Calculated properties

Task: estimate the r²SCAN result for AgRhS₂ (space group P6₃/mmc, no. 194).
Answer: principal EFG component Vzz at the Ag site -21.0 ×10²¹ V/m², asymmetry parameter η of the Ag EFG tensor 0.00, principal EFG component Vzz at the Rh site 4.93 ×10²¹ V/m², asymmetry parameter η of the Rh EFG tensor 0.00, principal EFG component Vzz at the S site 1.87 ×10²¹ V/m² and asymmetry parameter η of the S EFG tensor 0.00

Q: What does r2SCAN shifted to the HSE06 gap give for Sr₄O₃F₂ (space group C2/m, no. 12)?
A: The n∞ is 1.66, the electronic part of the relative permittivity (εel) is 2.76, the RI at 589 nm is 1.69, the Δn (long-wavelength limit) is 0.012, the birefringence (λ = 589 nm) is 0.011 and the Abbe number (νd) is 40.

Q: What does r2SCAN+U give for MgV₄O₁₀ (space group P1̄, no. 2)?
A: The absolute difference between majority- and minority-spin VBM energies is 1.54 eV and the width of the fully spin-polarized energy window above the CBM is 0.51 eV.

Task: estimate the r2SCAN+rVV10 result for Cs₄GeBr₆ (space group R3̄c, no. 167).
Answer: avg. Bader vol. (Cs) 38.8 Å³, avg. Bader vol. (Ge) 18.1 Å³ and avg. Bader vol. (Br) 41.3 Å³